Compound	Space group	Theory	Result
V$_2$Ni$_5$Pt$_2$	P$\bar{1}$	r2SCAN meta-GGA	nearest neighbours (V–Ni) 2.44 Å; nearest neighbours (Ni–Pt) 2.49 Å; nearest neighbours (Ni–Ni) 2.52 Å
TiV$_2$	P6$_3$/mmc	r2SCAN meta-GGA	nearest neighbours (V–V) 2.48 Å; nearest neighbours (Ti–V) 2.85 Å
Zr$_2$N$_2$Te	P6$_3$/mmc	r2SCAN meta-GGA	nearest neighbours (Zr–N) 2.16 Å; nearest neighbours (Zr–Te) 3.10 Å
Ag$_2$Al$_5$	C2/m	r2SCAN meta-GGA	nearest neighbours (Ag–Al) 2.79 Å; nearest neighbours (Al–Al) 2.81 Å